According to DFT (PBEsol), HfZr2TiO8 (space group Cm) (+1.5% biaxial strain in the (010) plane) has an average volume per atom of 13.6 Å³ per atom. According to DFT (PBE), YScInN3 (space group P3m1) (-0.8% biaxial strain in the (11-20) plane) has a calculated band-gap energy of 1.16 eV. According to DFT-LDA, Mg2Cd3Sn3O8 (space group C2) has a calculated lowest direct bandgap of 1.180 eV. According to r²SCAN+rVV10, PtPd (space group I41/amd) has an electronic density of states near the Fermi level (within about 0.2 eV) of 1.893 states/eV per atom and an average electron speed at the Fermi level of 2.718 10⁵ m/s. At the DFT (PBE) level, B1 InN shows a DOS at EF of 0.013 states/eV per atom, a Voigt–Reuss–Hill shear modulus of 95.23 GPa, a Hill-averaged Young's modulus of 238.2 GPa, an elastic stiffness constant C11 of 251.9 GPa, an elastic stiffness constant C12 of 113.2 GPa and an elastic stiffness constant C44 of 117.8 GPa. According to GFN1-xTB (tight binding), AgCuCl2 (space group P3m1) (+3.6% biaxial strain in the (0001) plane, other dimensions held) (remark: doubtful) has a directional harmonic mean hole mass ⟨1/mh*⟩⁻¹ of 5.072 m_e. At the HSE06@PBE level, AgTaO3 (space group Pm-3m) shows a calculated lowest direct bandgap of 4.189 eV. At the r2SCAN meta-GGA level, FeCu2 (space group Fm-3m) shows an average volume per atom of 14.3 Å³ per atom. According to SevenNet-l3i5 (machine-learned potential), Mn6IrPd (space group P-6m2) has an average volume per atom of 12.0 Å³ per atom. According to DFT-LDA, beta-HgS (space group F-43m) has a bulk modulus B of 67 GPa. Measurements on HgS (phase not stated) find a bulk modulus of 68.6 GPa. At the MACE-MPA-0+D3(BJ) (machine-learned potential) level, ordered Sn0.5Ge1.5SiN4 (space group Pm) shows a bulk modulus B of 171 GPa. At the DFT (PBE) level, ordered InGa0.5Al0.5S3 (space group P-6m2) (remark: without LO-TO splitting) shows a highest optical phonon frequency at Γ of 411 cm^-1. According to DFT (PBE), BiAlO3 (space group R3m) (+0.75% uniaxial strain along [11-20]) has a directional harmonic mean hole mass ⟨1/mh*⟩⁻¹ of 1.413 m_e, an elastic strain energy of 0.305 meV atom⁻¹ and a uniaxial normal stress (compression negative) of 1.310 GPa. At the DFT (PBEsol) level, bcc Fe shows a Debye characteristic temperature from elastic data of 528.1 K. Experiment gives it a Debye temperature of 460 K (α, calorimetric, specific heat). At the optB86b-vdW level, NbWS3Se (space group P3m1) shows an electronic density of states near the Fermi level (within about 0.2 eV) of 0.450 states/eV per atom. At the DFT (PBEsol) level, TiCo2Al2 (space group I4mm) (+1% uniaxial strain along [100]) shows a lattice constant c of 15.70 Å, a ρ_calc of 5.847 g/cc, an avg. NN distance rNN of 2.467 Å, a d_min(Ti–first shell) of 2.510 Å, a longest Ti–X distance (X = first-shell neighbor) of 2.991 Å and an average Poisson strain of -0.356 %. According to DFT (PBEsol), YNbO4 (space group P-4m2) (at 12 GPa) has a dilatation ΔV/V of -5.667 %. According to DFT (PBE), Na3SrYSe4 (space group P-43m) has an E_form of -1.27 eV per atom. According to DFT-LDA, MoP (space group P-6m2) has an E_form of -0.79 eV per atom. According to DFT (PBE), In2Ga5As7 (space group R3m) (+1% biaxial strain in the (0001) plane) has a cell parameter a of 4.199 Å, a lattice constant c of 71.03 Å, a ρ_calc of 5.065 g/cc, an avg. NN distance rNN of 2.517 Å, a d_min(Ga–first shell) of 2.483 Å and a longest Ga–X distance (X = first-shell neighbor) of 2.547 Å. At the r2SCAN meta-GGA level, Ti3Pd3Ga2B (space group Amm2) (remark: doubtful: it includes the strain energy of another functional's geometry) shows an E_form of -0.50 eV per atom. At the PBEsol+D3(BJ) level, GaAl5P3As3 (space group P3m1) (-1% biaxial strain in the (0001) plane) shows an average volume per atom of 20.9 Å³ per atom. At the MACE-MPA-0 (machine-learned potential) level, ZrMo2N3 (space group C2/m) shows an E_form of -0.70 eV per atom. According to r2SCAN meta-GGA, PdSe (space group P42/mmc) has an electronic density of states near the Fermi level (within about 0.2 eV) of 0.293 states/eV per atom, an average electron speed at the Fermi level of 2.343 10⁵ m/s, a Voigt–Reuss–Hill shear modulus of 13.75 GPa, a Hill-averaged Young's modulus of 39.23 GPa, an elastic stiffness constant C11 of 119.4 GPa and an elastic stiffness constant C12 of 44.24 GPa.